Within HSE06 ΔSCF on r²SCAN geometries, an O atom (neighbours Ga at 1.86 Å (which has 4 O), Zn at 1.99 Å (5 O), Zn at 2.06 Å (5 O), In at 2.34 Å (6 O)) in reduced-density amorphous InGaZnO4 (ρ = 5.24 g cm⁻³) (pristine, quenched model 5) (remark: not checked against measurements; a learned potential made the glass) is found to have an E_B(O 1s) − ⟨E_B(O 1s, defect-free film)⟩ of 0.07 eV.